{"compound": "B27 titanium monosilicide", "system": "(100) surface, 13.1 Å thick", "method": "PET-OMat-S (machine-learned potential)", "surface energy [J m-2]": 2.27}
{"compound": "Ti₅Si₃ (pentatitanium trisilicide)", "space_group": "#193", "method": "r²SCAN", "unit-cell parameter a [Å]": 7.447, "unit-cell parameter c [Å]": 5.116, "lab value": "a = 7.465, c = 5.162 Å (Mn5Si3 type (D8_8), exact alloy composition not known)"}
{"compound": "BaFe₂OS₂", "space_group": "#59", "system": "(100) surface, 5.8 Å thick", "method": "PBEsol", "average nearest-neighbor distance [Å]": 2.081, "distance between the top and bottom atomic planes of the slab [Å]": 4.021, "minimum distance between any two atoms [Å]": 1.802}
{"compound": "Zn3S2Se", "space_group": "P21", "method": "r²SCAN", "unit-cell parameter a [Å]": 5.487, "cell length b [Å]": 5.471, "unit-cell parameter c [Å]": 8.656}
{"compound": "Na₃YCl₆ (sodium yttrium chloride)", "space_group": "#148", "system": "(11-20) surface, 10.5 Å thick", "method": "PBEsol", "surface energy [J m-2]": 0.29}
{"compound": "ZrMoW₂Te₈", "space_group": "#6", "method": "optB88-vdW", "electronic density of states near the Fermi level (within about 0.4 eV) [states/eV per atom]": 0.502}
{"compound": "AgCuIn₄", "space_group": "#97", "method": "PBEsol", "unit-cell parameter a [Å]": 6.760, "unit-cell parameter c [Å]": 5.334, "theoretical density [g/cc]": 8.593, "average nearest-neighbor distance [Å]": 2.806, "minimum distance between any two atoms [Å]": 2.667}
{"compound": "Cd₄Hg₂SSe₅", "space_group": "#156", "system": "neutral cadmium monovacancy (VCd) (site 4 of 4), calculated in a cell of 36 atoms", "method": "PBE", "remark": "doubtful", "net magnetic moment of the simulation cell (spin only) [μ_B]": 0.420, "highest spin moment of any atom [μ_B]": 0.047}
{"compound": "InGaAlP₃", "space_group": "#44", "system": "(010) surface, 6.0 Å thick", "method": "HSE06@PBE", "calculated bandgap [eV]": 1.12}
{"compound": "Nb (columbium)", "space_group": "#229", "system": "(111) surface, 8.6 Å thick", "method": "LDA", "remark": "doubtful: it includes the strain energy of another functional's geometry", "surface energy [J m-2]": 2.67, "lab value": "Nb (Im-3m): mean surface energy 2.1 J/m² (high temperature, printed temperature unit doubtful)"}
{"compound": "4H-zinc monosulfide", "system": "indium-for-zinc substitution (InZn) (site 1 of 2), 1 out of 16", "method": "PBEsol+D3", "remark": "doubtful: the moment doesn't fit the electron count, so bands are partly filled on this k-mesh", "net magnetic moment of the simulation cell (spin only) [μ_B]": 0.667, "highest spin moment of any atom [μ_B]": 0.211}
{"compound": "K₂TaNbO₆", "space_group": "#225", "method": "SevenNet-l3i5 (machine-learned potential)", "volume per atom [A^3/atom]": 13.2}
{"compound": "Cd3Se2Te", "space_group": "P63mc", "system": "(10-10) surface, 7.6 Å film", "method": "r²SCAN", "average nearest-neighbor distance [Å]": 2.638, "distance between the top and bottom atomic planes of the slab [Å]": 5.851, "minimum distance between any two atoms [Å]": 2.539}
{"compound": "In₂Al₄AsP₅", "space_group": "#156", "method": "PET-OMat-S (machine-learned potential)", "transverse wave speed cT in a polycrystalline solid [km/s]": 3.387, "θD from elastic constants [K]": 394.1}
{"compound": "ScInAlAs3", "space_group": "P3m1", "system": "neutral Al-on-As antisite (next to 3 In and 3 Sc), 24-atom cell", "method": "PBEsol", "electronic density of states near the Fermi level (within about 0.4 eV) [states/eV per atom]": 0.348}
{"compound": "Ta₂O₅ (ditantalum pentoxide)", "space_group": "#59", "system": "(100) surface, 9.7 Å thick", "method": "HSE06@PBE", "electron affinity [eV]": 3.19, "lab value": "Ta2O5 (phase not stated): electron affinity 3.2 eV"}
{"compound": "Ga₂Al₂SbAs₃", "space_group": "#160", "system": "(11-20) surface, 10.4 Å thick", "method": "PBEsol", "remark": "doubtful: it includes the strain energy of another functional's geometry", "surface energy [J m-2]": 0.66}
{"compound": "Sn₂GeSiO₈", "space_group": "#35", "method": "PW91", "calculated width of the largest electronic gap close to EF [eV]": 1.501, "calculated E_LUMO − E_HOMO [eV]": 1.501}
{"compound": "ZrSi₂N₄", "space_group": "#9", "method": "HSE06@PBE", "calculated bandgap [eV]": 3.07}
{"compound": "InGaAl₂N₄", "space_group": "#156", "system": "(11-20) surface, 8.1 Å thick", "method": "LDA", "electron affinity [eV]": 4.51}
{"compound": "SnSiGe2", "space_group": "R3m", "system": "(11-20) surface, 4.2 Å film, hydrogen-capped", "method": "PBE", "surface formation energy with respect to the bulk and H₂ molecules [J m-2]": 0.250}
{"compound": "W₃MoS₂Te₆", "space_group": "#6", "system": "chlorine-for-tellurium substitution (ClTe) (site 1 of 6), 8.33% Cl-doped", "method": "r2SCAN+D3(BJ)", "unit-cell parameter a [Å]": 6.209, "cell length b [Å]": 3.387, "unit-cell parameter c [Å]": 13.72, "doped-site bond distance d_avg, averaged over the 3 nearest neighbours [Å]": 2.706, "change in cell volume per atom [%]": -1.057}
{"compound": "Ga₂InP₃", "space_group": "#156", "system": "silicon-for-gallium substitution (SiGa) (site 1 of 2), 1 out of 8", "method": "LDA", "remark": "doubtful: it includes the strain energy of another functional's geometry", "ΔE_sub [eV]": 1.14}
{"compound": "wurtzite magnesium monoxide", "space_group": "#186", "system": "(11-20) surface, 6.6 Å thick", "method": "PBE", "E_vac − E_VBM [eV]": 5.67, "lab value": "MgO (Fm-3m): ionisation energy 6.7 eV (MIES)"}
{"compound": "Sr₂NBr (strontium nitride bromide)", "space_group": "#166", "system": "oxygen-for-nitrogen substitution (ON), 1 out of 7", "method": "PBE", "ΔE_sub [eV]": -2.78}
{"compound": "Ti₃SeS₂", "space_group": "#8", "method": "PBEsol", "volume per atom [A^3/atom]": 15.0}
{"compound": "Fe2P-type Pt2Ge", "space_group": "P-62m", "method": "PBE", "unit-cell parameter a [Å]": 6.809, "unit-cell parameter c [Å]": 3.547, "theoretical density [g/cc]": 16.19, "average nearest-neighbor distance [Å]": 2.515, "minimum distance between any two atoms [Å]": 2.462, "lab value": "a = 6.68, c = 3.53 Å (Fe2P type)"}
{"compound": "Sc₂In₄AlGaN₈", "space_group": "#38", "method": "PET-OMat-S (machine-learned potential)", "remark": "doubtful: the cell and its end members may not have kept one structure", "ScIn₂GaN₄–ScIn₂AlN₄ mixing energy (Cmmm endmembers as reference) [meV atom⁻¹]": -3.304}
{"compound": "4H-SnS2", "space_group": "P63mc", "system": "sheet, 2 layers", "method": "PBE+D3(BJ)", "electron affinity [eV]": 5.25, "lab value": "SnS2 (P-3m1): electron affinity 4.16 eV (single crystal, 300 K, slight surface contamination, possible band bending, XPS and IPES)"}
{"compound": "cubic mercury(II) telluride", "space_group": "#216", "system": "(110) surface, 4.7 Å thick", "method": "SCAN", "E_vac − E_VBM [eV]": 5.16, "lab value": "HgTe (F-43m): ionisation energy 5.5 eV (photoelectric threshold)"}
{"compound": "wurtzite indium monoantimonide", "system": "(10-10) surface, 15.9 Å thick", "method": "PBE", "calculated minimum vertical band gap [eV]": 0.365, "lab value": "bulk InSb (ZnS type, F-43m): band gap 0.17 eV (298 K)"}
{"compound": "HfZrO4", "space_group": "P21", "method": "PBEsol", "volume per atom [A^3/atom]": 11.5}